First-principles data

At the r2SCAN meta-GGA level, Y4Pd2O in No. 139 shows a net magnetic moment of 0.00 μB/atom.
According to r²SCAN+rVV10, Cu2Te3 in No. 12 has a lowest plasmon of 16.80 eV.
According to r2SCAN meta-GGA, PdCr2S4 in Fd-3m has a bulk over shear modulus of 5.32.
At the r2SCAN meta-GGA level, Ti4Mn3Cu in No. 123 shows a log moment slope with log volume of 7.09 and a hydrostatic bulk modulus of 114 GPa.
According to r2SCAN meta-GGA, SrMg11Au in No. 12 has a quadrupole coupling size (Au) of 32.7 MHz and a highest NQR line (Au) of 16.4 MHz.
According to HSE06 hybrid DFT, PtAuSbO6 in No. 15 has a computed band gap of 1.34 eV.
According to HSE06 hybrid DFT, Li2FeBr4 in Cmmm has a sizes of the largest moments within atomic spheres (Fe) of 3.64 μB.
According to HSE06 hybrid DFT, Cu on Al's site in amorphous HfAl2O5 (mean over sites) (remark: this method failed its lab check; a learned potential made the glass; only 1 of 6 sites gave a value) has an effective correlation energy U (charge 0) of 0.43 eV.
According to r²SCAN with HSE06 band edges, interstitial Nb in BiNbO4 in P-1 (in the growth that favours it most) (remark: further charges may be stable) has a formation energy with Fermi level at valence band top (charge +5) of -8.28 eV, a formation energy with Fermi level at valence band top (charge +4) of -5.68 eV, a formation energy with Fermi level at valence band top (charge +3) of -2.89 eV, a formation energy with Fermi level at valence band top (charge +2) of 0.14 eV, a formation energy with Fermi level at valence band top (charge +1) of 3.06 eV and a formation energy with Fermi level at valence band top (charge 0) of 6.12 eV.
According to HSE06 hybrid DFT, a F_Se center in Ge2TeSe in No. 6 has a transition level above valence band (0/-1) of 0.00 eV and a transition level below conduction band (0/-1) of 0.20 eV.
According to PBE0, L12-ordered CrPt3 has a formation energy of -0.34 eV/atom.
According to HSE06 + spin-orbit coupling, electrons in the conduction band of NaB3H8 in No. 31 has a Seebeck coefficient at 300 K (doping 1e+18 per cm³) of -632 μV/K, a Seebeck coefficient at 300 K (doping 1e+19 per cm³) of -434 μV/K, a Seebeck coefficient at 300 K (doping 1e+20 per cm³) of -238 μV/K and a Seebeck coefficient at 300 K (doping 1e+21 per cm³) of -70 μV/K.
At the HSE06 hybrid DFT level, Al on Si's site next to B on Si's site in diamond cubic Si in Fd-3m shows a binding energy (positive if they attract) (Fermi level at the valence band's top) of 0.24 eV and a binding energy (positive if they attract) (between neutral defects) of 0.24 eV.
At the r²SCAN + spin-orbit coupling level, La2Ni9Sb in No. 65 shows a magnetic anisotropy constant of 0.19 MJ/m³ and a magnetic anisotropy energy of 0.069 meV per magnetic atom.
According to HSE06 + spin-orbit coupling, mobile holes (h⁺) in NiPd3S4 in No. 84 has a Seebeck coefficient at 300 K (doping 1e+18 per cm³) of 508 μV/K, a Seebeck coefficient at 300 K (doping 1e+19 per cm³) of 312 μV/K, a Seebeck coefficient at 300 K (doping 1e+20 per cm³) of 139 μV/K and a Seebeck coefficient at 300 K (doping 1e+21 per cm³) of 80 μV/K.
At the r²SCAN + spin-orbit coupling level, MnAu4Sn in P4/mmm shows a magnetic anisotropy constant of -0.20 MJ/m³ and a magnetic anisotropy energy of -0.14 meV per magnetic atom.
According to r2SCAN meta-GGA, the 197Au Mössbauer spectrum of Sr4Pt3Au in Pmm2 has a quadrupole splitting (Au) of 2.26 mm/s, a field gradient Vzz (Au) of 20.7 ×10²¹ V/m² and a field gradient's asymmetry (Au) of 0.39.
According to r2SCAN meta-GGA, V4CrAl3 in No. 59 has an energy above hull of 119 meV/atom.
At the r2SCAN meta-GGA level, BaIr3Si7 in No. 167 shows a quadrupole coupling size (Ir) of 129 MHz and a highest NQR line (Ir) of 69.0 MHz.
According to r2SCAN meta-GGA, La5Ni in No. 63 has a mean Bader charge (La) of 0.31 e and a mean Bader charge (Ni) of -1.55 e.
At the r²SCAN+rVV10 level, Sr2BiGaS5 in No. 36 shows a rms displacement along one axis at 298 K (Sr) of 0.107 Å, a rms displacement along one axis at 298 K (Bi) of 0.097 Å, a rms displacement along one axis at 298 K (Ga) of 0.097 Å and a rms displacement along one axis at 298 K (S) of 0.102 Å.
At the r²SCAN + spin-orbit coupling level, Ti3Pd3Pt2 in No. 47 shows an orbital moments (spins along b, Pt) of -0.010 μB.
According to r2SCAN meta-GGA, Mg3Ir3Ga2B in No. 189 has a quadrupole coupling size (Ir) of 283 MHz and a highest NQR line (Ir) of 143 MHz.
At the HSE06 hybrid DFT level, a H_i center in MgMoTeO6 in No. 18 shows a transition level above valence band (0/-1) of 4.00 eV and a transition level below conduction band (0/-1) of 0.19 eV.